Computed values

| Formula | Symmetry | Case | Theory | Remark | Result |
|---|---|---|---|---|---|
| Ia-3 phase of In<sub>2</sub>O<sub>3</sub> in which hafnium substitutes for 6.25% of the indium atoms (1.9×10²¹ dopants per cm³) | - | periodic array of neutral dopants, site beside 6 O, at the undoped r2SCAN lattice, site symmetry 2 | r²SCAN | not checked against measurements; another form is close in energy, and other methods may prefer it | dopant-induced linear strain normalized to dopant density 1.04 Å³; calculated bandgap shift caused solely by the dopants' lattice strain -0.034 eV |
| an N vacancy near the interface of Si3N4 on the polar faces of GaN | - | 6.0 Å into the GaN from interface 2, the N face, (000-1), of GaN against Si3N4, at a site bonded to 4 Ga | HSE06 | one site in one model; this method missed its lab check | ΔQ between the relaxed geometries of charge states +3 and +1 7.4 amu^½ Å |
| bare amorphous InGaZnO<sub>4</sub> substrate | - | surface O atom (bonded to Ga, Zn and In, and to Ga of the adsorbate; 1.8 Å below the adsorbate-free surface's top heavy atom) beside reacted GaMe3 (split into C2H6Ga (on O) and CH3 (on Ga)), coverage 0.86 per nm² | PBEsol ΔSCF on r²SCAN+rVV10 geometries | its lab check passed, but had no case like this; one small patch, and a learned potential made the glass; other products may be lower | O 1s core ionization energy (relative to the vacuum level of the surface with no adsorbate, calibrated using one experimental peak) 536.71 eV; O 1s binding energy shift relative to the substrate peak 0.62 eV |
| MoCl<sub>4</sub> adsorbed on Mo(110) with a precoverage of 7.1 CH<sub>3</sub> nm⁻² | - | 1.12 nm² cell | rev-vdW-DF2 | - | minimum Mo(ads)-Mo(surf) bond distance 2.55 Å; shortest adsorbate-to-substrate Cl–Mo bond distance 2.54 Å; largest Mo-Cl bond length inside the adsorbate 2.60 Å |
| hydroxylated m-ZrO<sub>2</sub>(-111) [4.5 bridging OH nm⁻²] | - | etch step *Zr + *OH + HCl(g) + H2O(g) → *Zr-Cl + H2O(g) + H2O(g) (HCl turning OH into H2O, with H2O as the proton's relay), 1.33 nm² cell | RPBE//r²SCAN+rVV10 | not checked against measurements; a better way to the gas may need less | total desorption energy of both gaseous products 1.08 eV |
| cubic Pt | Fm-3m | substitutional Nb on the Pt site at the (111) intrinsic stacking fault | PBEsol on r²SCAN geometries | not checked against measurements | ΔE<sub>seg</sub> (site adjacent to the fault plane, nearest position, negative = segregation favored) -0.100 eV |
| hexagonal Ru | P6<sub>3</sub>/mmc | substitutional S solute on the Ru site at the (0001) growth fault (I1) | RPBE on r²SCAN geometries | not checked against measurements; a lower structure may be missing | ΔE<sub>seg</sub> (site adjacent to the fault plane, nearest position, negative = segregation favored) -0.346 eV |
| gas-phase reaction GaCl2(NHEt) → GaCl2(NH2) + C2H4 | - | - | ωB97M-V//PBE0-D3(BJ) | not checked against measurements | ΔH_298K for the reaction 66.9 kJ mol⁻¹; reaction Gibbs free energy at 298 K and 1 bar 21 kJ mol⁻¹; reaction Gibbs free energy at 500 K and 1 bar -13 kJ mol⁻¹; reaction Gibbs free energy at 700 K and 1 bar -46 kJ mol⁻¹ |